First-principles data

- MoAl12(001) slab [Im-3, no. 204], thickness t = 11.3 Å: PBEsol nearest-neighbor distance averaged over all atoms 2.685 angstrom, slab thickness between the outermost nuclei 10.02 angstrom, minimum nearest-neighbour distance 2.622 angstrom
- GaAlN2, (11-20)-oriented film, t ≈ 8 Å, outermost Ga atoms replaced with Sc: PBEsol nearest-neighbor distance averaged over all atoms 1.884 angstrom, out-of-plane distance between the outermost atoms 6.710 angstrom, nearest-neighbor distance between a substituted site and the rest of the film 2.009 angstrom
- ZnWO4(010) slab [P2/c, no. 13], thickness t = 11.4 Å: r2SCAN nearest-neighbor distance averaged over all atoms 1.865 angstrom, slab thickness between the outermost nuclei 10.07 angstrom, minimum nearest-neighbour distance 1.791 angstrom
- Hf2Nb3 [Fmmm], (010) surface, 4.9 Å film: PBE nearest-neighbor distance averaged over all atoms 2.765 angstrom, slab thickness between the outermost nuclei 2.418 angstrom, minimum nearest-neighbour distance 2.560 angstrom
- MoSSe [Cm], sheet, 2 layers: PBE+D3(BJ) nearest-neighbor distance averaged over all atoms 2.441 angstrom, out-of-plane distance between the outermost atoms 9.619 angstrom, mean interlayer spacing ⟨d⟩ 6.236 angstrom
- C54 TiSi2(001) slab [Fddd, no. 70], thickness t = 6.4 Å: PBE nearest-neighbor distance averaged over all atoms 2.540 angstrom, slab thickness between the outermost nuclei 4.318 angstrom, minimum nearest-neighbour distance 2.518 angstrom
- TiSn2Se6 [R-3, no. 148], atomically thin sheet, 1L nanosheet: PBE+D3(BJ) nearest-neighbor distance averaged over all atoms 2.622 angstrom, out-of-plane distance between the outermost atoms 3.150 angstrom, a-axis length 6.490 angstrom
- Fe4CoNi2(0001) slab [R-3m, no. 166], thickness t = 5.7 Å: PBE nearest-neighbor distance averaged over all atoms 2.336 angstrom, slab thickness between the outermost nuclei 4.620 angstrom, minimum nearest-neighbour distance 2.310 angstrom
- InGa3As3Sb(010) slab [Cm, no. 8], thickness t = 6.2 Å: PBEsol nearest-neighbor distance averaged over all atoms 2.497 angstrom, slab thickness between the outermost nuclei 4.902 angstrom, minimum nearest-neighbour distance 2.415 angstrom
- gamma''-NbNi3(100) slab, thickness t = 3.6 Å: PBEsol nearest-neighbor distance averaged over all atoms 2.416 angstrom, slab thickness between the outermost nuclei 1.690 angstrom, minimum nearest-neighbour distance 2.406 angstrom
- WMoGeSi3 [Amm2], (010) surface, 6.8 Å film: r2SCAN nearest-neighbor distance averaged over all atoms 2.533 angstrom, slab thickness between the outermost nuclei 4.972 angstrom, minimum nearest-neighbour distance 2.481 angstrom
- Heusler AuAgZn2(110) slab, thickness t = 8.8 Å: PBEsol nearest-neighbor distance averaged over all atoms 2.661 angstrom, slab thickness between the outermost nuclei 6.905 angstrom, minimum nearest-neighbour distance 2.621 angstrom
- wurtzite ZnS(10-10) slab [P63mc, no. 186], thickness t = 9.8 Å: r2SCAN nearest-neighbor distance averaged over all atoms 2.273 angstrom, slab thickness between the outermost nuclei 8.017 angstrom, minimum nearest-neighbour distance 2.204 angstrom
- VFe [Pm-3m], (110) surface, 6.1 Å film: PBE nearest-neighbor distance averaged over all atoms 2.420 angstrom, slab thickness between the outermost nuclei 4.152 angstrom, minimum nearest-neighbour distance 2.340 angstrom
- SnSiO4(100) slab [P21, no. 4], thickness t = 4.6 Å: PBE nearest-neighbor distance averaged over all atoms 1.698 angstrom, slab thickness between the outermost nuclei 2.637 angstrom, minimum nearest-neighbour distance 1.618 angstrom
- MoCr2Ge6 [C222], (001) surface, 13.4 Å film: PBE (remark: doubtful) nearest-neighbor distance averaged over all atoms 2.511 angstrom, slab thickness between the outermost nuclei 11.47 angstrom, minimum nearest-neighbour distance 2.393 angstrom
- TiAl2, (010)-oriented film, t ≈ 12 Å, outermost Al atoms replaced with Co: PBE nearest-neighbor distance averaged over all atoms 2.638 angstrom, out-of-plane distance between the outermost atoms 10.03 angstrom, nearest-neighbor distance between a substituted site and the rest of the film 2.500 angstrom
- TaMoN2, (10-10)-oriented film, t ≈ 7 Å, outermost N atoms replaced with P: PBEsol nearest-neighbor distance averaged over all atoms 2.184 angstrom, out-of-plane distance between the outermost atoms 7.860 angstrom, nearest-neighbor distance between a substituted site and the rest of the film 2.515 angstrom
- cubic PdSe2(111) slab, thickness t = 7.2 Å: PBE nearest-neighbor distance averaged over all atoms 2.519 angstrom, slab thickness between the outermost nuclei 5.688 angstrom, minimum nearest-neighbour distance 2.496 angstrom
- Ca4AsSbO(100) slab [I4mm, no. 107], thickness t = 4.6 Å: PBEsol nearest-neighbor distance averaged over all atoms 2.518 angstrom, slab thickness between the outermost nuclei 4.036 angstrom, minimum nearest-neighbour distance 2.204 angstrom
- HfTiSi2(010) slab [Pmc21, no. 26], thickness t = 10.2 Å: PBEsol nearest-neighbor distance averaged over all atoms 2.495 angstrom, slab thickness between the outermost nuclei 9.254 angstrom, minimum nearest-neighbour distance 2.371 angstrom
- PdNiSi2(010) slab [Pmc21, no. 26], thickness t = 5.9 Å: PBE nearest-neighbor distance averaged over all atoms 2.352 angstrom, slab thickness between the outermost nuclei 4.796 angstrom, minimum nearest-neighbour distance 2.319 angstrom
- Ti2PtNiSi2(100) slab [Pmn21, no. 31], thickness t = 3.7 Å: r2SCAN nearest-neighbor distance averaged over all atoms 2.401 angstrom, slab thickness between the outermost nuclei 2.473 angstrom, minimum nearest-neighbour distance 2.324 angstrom
- Tl2O [R-3m, no. 166], atomically thin sheet, 1L nanosheet: r2SCAN+D3(BJ) nearest-neighbor distance averaged over all atoms 2.534 angstrom, out-of-plane distance between the outermost atoms 3.055 angstrom, a-axis length 3.501 angstrom
- InGaO3, (100) film, about 13 Å thick (on the ordered crystal's own axes), with Al for the outermost In: PBEsol nearest-neighbor distance averaged over all atoms 1.880 angstrom, out-of-plane distance between the outermost atoms 10.01 angstrom, nearest-neighbor distance between a substituted site and the rest of the film 1.806 angstrom
- TaVO5 [Pmn21], (100) surface, 7.5 Å film: PBE nearest-neighbor distance averaged over all atoms 1.753 angstrom, slab thickness between the outermost nuclei 6.345 angstrom, minimum nearest-neighbour distance 1.606 angstrom
- InGa2Al2As5 [I-4m2], (100) surface, 8.1 Å film: PBEsol nearest-neighbor distance averaged over all atoms 2.460 angstrom, slab thickness between the outermost nuclei 6.817 angstrom, minimum nearest-neighbour distance 2.422 angstrom
- KYAl8(010) slab [C2/m, no. 12], thickness t = 8.6 Å: LDA nearest-neighbor distance averaged over all atoms 2.726 angstrom, slab thickness between the outermost nuclei 7.455 angstrom, minimum nearest-neighbour distance 2.557 angstrom
- NbCo2SbS2(100) slab [Pmn21, no. 31], thickness t = 7.2 Å: PBEsol nearest-neighbor distance averaged over all atoms 2.246 angstrom, slab thickness between the outermost nuclei 6.405 angstrom, minimum nearest-neighbour distance 2.114 angstrom
- NbPS(001) slab [Immm, no. 71], thickness t = 11.9 Å: PBEsol nearest-neighbor distance averaged over all atoms 2.435 angstrom, slab thickness between the outermost nuclei 10.63 angstrom, minimum nearest-neighbour distance 2.244 angstrom
- PbSnSe2 [R-3m], (11-20) surface, 13.0 Å film: r2SCAN nearest-neighbor distance averaged over all atoms 2.800 angstrom, slab thickness between the outermost nuclei 11.09 angstrom, minimum nearest-neighbour distance 2.756 angstrom
- GaAlP2(11-20) slab [R3m, no. 160], thickness t = 3.9 Å: PBE nearest-neighbor distance averaged over all atoms 2.302 angstrom, slab thickness between the outermost nuclei 2.335 angstrom, minimum nearest-neighbour distance 2.301 angstrom